Simulation summary

Task: estimate the GGA-PBE result for the (100) surface of Rb2PtS2 [Immm] (3.7 Å film).
Answer: mean distance to the nearest neighbour 2.626 Å, distance between the film's outermost nuclei 2.767 Å and shortest distance between two atoms 2.196 Å

Task: estimate the GGA-PBEsol result for the (110) surface of InAlN2 [I-42d] (8.3 Å film).
Answer: mean distance to the nearest neighbour 1.917 Å, distance between the film's outermost nuclei 7.007 Å and shortest distance between two atoms 1.799 Å